Computed values

[SevenNet-l3i5 (machine-learned potential)] niobium disulfide, neutral S on the Nb site (SNb) in a sheet, 36-site supercell, μ_S at the S-rich limit: energy of formation = 1.81 eV